Simulation summary

formula & space group & case & functional & remark & result \\
\hline
orthorhombic Ti$_{3}$AlO & Cmcm & - & r²SCAN & - & DOS near E$_{F}$ (about ±0.2 eV) 0.568 states/eV per atom \\
trigonal ordered In$_{0.75}$Ga$_{0.25}$Se & P3m1 & Zn at the Ga position, 1 in every 4 substituted & r2SCAN+D3(BJ) & - & unit-cell parameter a 3.969 Å; cell parameter along the c axis 16.38 Å; mean distance between the dopant and its 4 nearest neighbours 2.523 Å; change in average atomic volume -1.186 % \\
orthorhombic Na$_{2}$MnBr$_{2}$Cl$_{2}$ & Pmm2 & - & r²SCAN & doubtful & electron effective mass 2.11 m0 \\
cubic Ba$_{6}$ZrS$_{8}$ & Fm-3m & neutral Ba-site vacancy, 30-atom supercell & MS1 & - & total magnetic moment per cell 1.999 Bohr magnetons; maximum local spin moment 0.246 Bohr magnetons \\
cubic VGa$_{4}$ & Im-3m & - & MACE-MPA-0 (machine-learned potential) & - & formation energy per atom -0.12 eV per atom \\
monoclinic Sc$_{4}$BiAs$_{2}$ & P2$_{1}$/m & Pb at the Bi position, 1 in every 4 substituted & r²SCAN & - & DOS near E$_{F}$ (about ±0.4 eV) 0.586 states/eV per atom \\
CaMgYZn & - & (110)-oriented slab, t ≈ 10 Å, outermost Ca atoms replaced with Ba & GGA-PBEsol & - & nearest-neighbor distance averaged over all atoms 3.046 Å; thickness excluding van der Waals radii 9.035 Å; d$_{NN}$ between a substituted site and the rest of the film 3.391 Å \\
trigonal BeZn$_{3}$Te$_{4}$ & P3m1 & Al at the Be position, 1 in every 4 substituted & HSEsol & doubtful & total magnetic moment per cell 0.000 Bohr magnetons; maximum local spin moment 0.000 Bohr magnetons \\
wolframite-type indium vanadate & P2/c & Li at the vanadium position, 1 in every 4 substituted & r²SCAN & doubtful & total magnetic moment per cell 4 Bohr magnetons \\
trigonal Hf$_{2}$NbC$_{3}$ & P-3m1 & (10-10) facet, 11.1 Å slab & GGA-PBEsol & - & surface energy per unit area 3.84 J/m^2 \\
orthorhombic La$_{7}$Ir$_{2}$Te$_{2}$ & Imm2 & - & GGA-PBEsol & - & DOS near E$_{F}$ (about ±0.4 eV) 1.042 states/eV per atom \\
In2Al3Sb5 & I-4m2 & (100) surface, 6.7 Å film & r2SCAN+SOC & doubtful: it includes the strain energy of another functional's geometry & surface energy per unit area 0.59 J/m^2 \\